Calculated properties

Crystal  Space group  System  Functional  Result
Au  Fm-3m  substitutional Mg (Au site) at the 1/2⟨110⟩ dislocation of 60° character, Burgers vector 1/2⟨110⟩, line along ⟨110⟩, glide plane (111), one defect per 8.7 Å of line  DFT-PBEsol  Mg nearest-neighbour distance in bulk 2.86 Å; Löwdin charge of Mg in the bulk 1.04 e
ZnS  F-43m  Mg_Zn at the S core of the 30° Shockley partial dislocation, Burgers vector 1/6⟨112⟩, line along ⟨110⟩, glide plane (111), core structure: glide set, unreconstructed, one defect per 15.2 Å of line  DFT-r2SCAN  nearest-neighbor distance of Mg at the dislocation core, charge state 0 2.36 Å; Löwdin atomic charge of Mg at the dislocation core (defect charge state 0) 1.46 e; distance of the lowest-energy site from the dislocation core centre, charge state 0 1.4 Å; excess Voronoi volume of its most stable site in the clean dislocation core, for charge state 0 0.0 %
AlAs  F-43m  Al-site Mg in the core of the 30° Al-core Shockley partial, Burgers vector 1/6⟨112⟩, line along ⟨110⟩, glide plane (111), core structure: glide set, with its core atoms paired along the line, one defect per 16.1 Å of line  DFT-r2SCAN  nearest-neighbour distance of Mg in the bulk, charge state -1 2.55 Å; Lowdin charge of Mg, bulk defect in charge state -1 1.44 e